DFT results

3C-CSi, B-H pair (B_{C}–Hᵢ), lowest formation energy configuration for each q
functional: DD-r2SCAN
remark: not checked against measurements
E(0/+) - E_VBM: 0.17 eV
pressure coefficient of the energy separation from the VBM up to the (+1/0) level: 1 meV/GPa
rate of change with pressure of EC − ET for the (+1/0) level: -3 meV/GPa